DFT results

According to PET-MAD-S 1.6 (machine-learned potential), BC2As in #25 ((100) plane strained biaxially by +2%) has a minimum optical phonon frequency ω_min at the Γ point (imaginary modes negative) of 355.2 1/cm. According to PET-OMat-S (machine-learned potential), GaBP2 in #156 ((0001) plane strained biaxially by +1.6%, remaining dimensions unchanged) has a minimum optical phonon frequency ω_min at the Γ point (imaginary modes negative) of 120.9 1/cm. According to PBE+D3(BJ), InGa3Se3S in P3m1 has a minimum optical phonon frequency ω_min at the Γ point (imaginary modes negative) of 20.50 1/cm. At the Tersoff (force field) level, ordered Ge0.25Si0.75 in #156 (+1.6% uniaxial deformation along [0001], cell otherwise fixed) shows a minimum optical phonon frequency ω_min at the Γ point (imaginary modes negative) of 147.0 1/cm. At the PET-OMat-S (machine-learned potential) level, HfCoPtSi2 in #67 shows a minimum optical phonon frequency ω_min at the Γ point (imaginary modes negative) of 54.35 1/cm. According to GFN1-xTB (tight binding), a sheet of NbSe2 has a minimum optical phonon frequency ω_min at the Γ point (imaginary modes negative) of 112.5 1/cm. At the DFT (PBEsol) level, zinc-blende GaAs ((110) plane strained biaxially by +2%) shows a minimum optical phonon frequency ω_min at the Γ point (imaginary modes negative) of 248.2 1/cm. At the PET-OMat-S (machine-learned potential) level, Mn2PdNiSb2 in #189 shows a minimum optical phonon frequency ω_min at the Γ point (imaginary modes negative) of -27.06 1/cm. According to WC, CaF2 in Fm-3m (+1% biaxial strain in the (001) plane) has a minimum optical phonon frequency ω_min at the Γ point (imaginary modes negative) of 250.8 1/cm. At the vdW-DF-cx level, an atomically thin sheet of MoSSe shows a minimum optical phonon frequency ω_min at the Γ point (imaginary modes negative) of 203.4 1/cm. According to DFT (PBE), LaCu2 in #191 has a minimum optical phonon frequency ω_min at the Γ point (imaginary modes negative) of 123.7 1/cm. At the SevenNet-0 (machine-learned potential) level, Sr2GeTe3 in #164 shows a minimum optical phonon frequency ω_min at the Γ point (imaginary modes negative) of -81.72 1/cm. At the PET-OMat-S (machine-learned potential) level, wurtzite CdSe in P63mc (+1.5% shear strain between [11-20] and [1-100]) shows a minimum optical phonon frequency ω_min at the Γ point (imaginary modes negative) of 36.98 1/cm. At the DFT (PBEsol) level, monoclinic Na2CO3 shows a minimum optical phonon frequency ω_min at the Γ point (imaginary modes negative) of -72.30 1/cm, a relative permittivity ε_r (electronic contribution, averaged over directions) of 2.376 and a long-wavelength index of refraction (isotropic average) of 1.542. Measurements on it find a refractive index of 1.535 (powder). At the DFT-LDA level, SnHgS2 in #6 shows a minimum optical phonon frequency ω_min at the Γ point (imaginary modes negative) of 47.78 1/cm. According to MACE-MPA-0 (machine-learned potential), CuAu-ordered InGaSb2 in P-4m2 (+2.4% uniaxial strain along [100]) has a minimum optical phonon frequency ω_min at the Γ point (imaginary modes negative) of 51.20 1/cm.